Formula; Case; Functional; Remark; Result
Si(100)-(2×1):H,OH (one of each per dimer, OH at the same end of every dimer in a row); "band of the rock of CH3 bonded to N (mixed with the rock of CH3 bonded to C; the higher in wavenumber of 2 such; 3 modes per cell) at the reacting site after the step O-H* + Hf(NEtMe)4 → O-Hf(NEtMe)3* + HNEtMe, 1.2 nm² per periodic cell"; DFT (PBEsol); "not checked against measurements; the product may have lower forms; rough, from few k-points"; sum of the two in-plane components of the infrared intensity per cell 140 km/mol
α-cristobalite SiO2(101) with 4.9 single silanols per nm²; band of the symmetric C-H stretch of CH3 bonded to Si (2 modes per cell) at the reacting site after the step O-H* + SiMe3Cl → O-SiMe2Cl* + CH4, 1.6 nm² cell; r2SCAN+rVV10; "not checked against measurements; the product may have lower forms"; IR intensity per cell from the dynamic dipole normal to the surface 1.1 km/mol